BaLu2Si2 [P-3m1, No. 164] by DFT (r2SCAN) → calculated density 5.67 g/cm^3, E_hull (compound itself excluded from the hull) 188 meV atom⁻¹, atomization energy per atom 4.51 eV/atom
AcPtGe [P-6m2, No. 187] by DFT (r2SCAN) → calculated density 11.05 g/cm^3, E_hull (compound itself excluded from the hull) 30 meV atom⁻¹, atomization energy per atom 5.50 eV/atom, D(EF) 0.75 per eV per atom
NbRe2B6 [Cmcm, No. 63] by DFT (r2SCAN) → calculated density 10.33 g/cm^3, E_hull (compound itself excluded from the hull) 143 meV atom⁻¹, atomization energy per atom 6.93 eV/atom, D(EF) 0.24 per eV per atom
CrS [P4_2/mmc, No. 131] by DFT (r2SCAN) → calculated density 3.46 g/cm^3, atomization energy per atom 4.01 eV/atom [lab value: CrS (phase not stated): density 3.97 g/cm³ (powder), cohesive energy 824 kJ/mol (heats of formation)]
V5C4 [I4/m] by DFT (r2SCAN) → calculated density 5.70 g/cm^3, E_hull (compound itself excluded from the hull) 35 meV atom⁻¹, atomization energy per atom 6.60 eV/atom, D(EF) 0.54 per eV per atom
NaSrRu4Ge4 [F222, No. 22] by DFT (r2SCAN) → calculated density 6.64 g/cm^3, E_hull (compound itself excluded from the hull) 29 meV atom⁻¹, atomization energy per atom 4.71 eV/atom, D(EF) 0.29 per eV per atom
Y5Si3Te12 [P2/m, No. 10] by r2SCAN+rVV10 → calculated density 5.07 g/cm^3, E_hull (compound itself excluded from the hull) 6 meV atom⁻¹, atomization energy per atom 4.40 eV/atom
SrCoRh2Pd2 [Cmmm, No. 65] by DFT (r2SCAN) → calculated density 8.95 g/cm^3, atomization energy per atom 4.39 eV/atom, D(EF) 0.798 per eV per atom
GdRhZn [Pnma, No. 62] by DFT (r2SCAN) → calculated density 9.51 g/cm^3, atomization energy per atom 4.35 eV/atom, D(EF) 0.47 per eV per atom
Fe2O3 [Cmc2_1, No. 36] by DFT-PBE → calculated density 3.34 g/cm^3, E_hull (compound itself excluded from the hull) -27 meV atom⁻¹, atomization energy per atom 5.12 eV/atom [lab value: Fe2O3 (R-3c): cohesive energy 4.97 eV per atom; Fe2O3 (hematite, R-3c): density 5.27 g/cm³ (298 K)]
FeNi [I4_1/amd, No. 141] by DFT (r2SCAN) → calculated density 8.44 g/cm^3, E_hull (compound itself excluded from the hull) 47 meV atom⁻¹, atomization energy per atom 4.72 eV/atom, D(EF) 0.83 per eV per atom [lab value: FeNi (tetrataenite, P4/mmm): density 8.28 g/cm³]
BaN2 [I4/mmm] by r2SCAN+rVV10 → calculated density 5.05 g/cm^3, atomization energy per atom 4.66 eV/atom, D(EF) 0.559 per eV per atom
K6MgBi3 [P63/mmc] by DFT-PBEsol → calculated density 3.68 g/cm^3, D(EF) 0.70 per eV per atom
Li4RhOsO6 [C2, No. 5] by DFT (r2SCAN) → calculated density 6.38 g/cm^3, E_hull (compound itself excluded from the hull) -12 meV atom⁻¹, atomization energy per atom 4.76 eV/atom
Sc4OsCl5 [C2/m] by DFT (r2SCAN) → calculated density 3.90 g/cm^3, E_hull (compound itself excluded from the hull) 111 meV atom⁻¹, atomization energy per atom 4.80 eV/atom, D(EF) 0.41 per eV per atom
RbKMnAl4O9 [C2/m] by r2SCAN+U → calculated density 3.80 g/cm^3, E_hull (compound itself excluded from the hull) 4 meV atom⁻¹
CsZnSb [P6_3/mmc, No. 194] by r2SCAN+rVV10 → calculated density 4.97 g/cm^3, E_hull (compound itself excluded from the hull) -80 meV atom⁻¹, atomization energy per atom 2.26 eV/atom
Y2Ir2In [Cmmm, No. 65] by DFT (r2SCAN) → calculated density 10.00 g/cm^3, atomization energy per atom 5.75 eV/atom, D(EF) 0.59 per eV per atom
La2Mg3Bi4 [P-3m1, No. 164] by r2SCAN+rVV10 → calculated density 6.61 g/cm^3, E_hull (compound itself excluded from the hull) 30 meV atom⁻¹, atomization energy per atom 3.41 eV/atom
Rb2Ni3Se4 [Fddd, No. 70] by DFT (r2SCAN) → calculated density 4.90 g/cm^3, E_hull (compound itself excluded from the hull) -53 meV atom⁻¹, atomization energy per atom 3.60 eV/atom
RhBeAl [P-62m, No. 189] by DFT (r2SCAN) → calculated density 6.23 g/cm^3, atomization energy per atom 4.83 eV/atom, D(EF) 0.302 per eV per atom
HfCoH6 [F-43m, No. 216] by DFT (r2SCAN) → calculated density 6.95 g/cm^3, E_hull (compound itself excluded from the hull) -1 meV atom⁻¹, atomization energy per atom 3.39 eV/atom, D(EF) 0.17 per eV per atom
Ba2InO2N [Cmc21] by r2SCAN+rVV10 → calculated density 5.60 g/cm^3, E_hull (compound itself excluded from the hull) 164 meV atom⁻¹, atomization energy per atom 4.71 eV/atom
Pa2NiAsP [P63/mmc] by DFT (r2SCAN) → calculated density 10.66 g/cm^3, E_hull (compound itself excluded from the hull) 5 meV atom⁻¹, atomization energy per atom 5.91 eV/atom, D(EF) 0.27 per eV per atom